First-principles data

Crystal	Functional	Remark	Energy change on segregation from the lowest-energy site in bulk Mo (negative if energetically favourable) [eV]
B diffusion along the Σ11 (113)[1-10] symmetric tilt grain boundary in bcc Mo	RPBE	the same calculation in r2SCAN missed its lab check	-3.46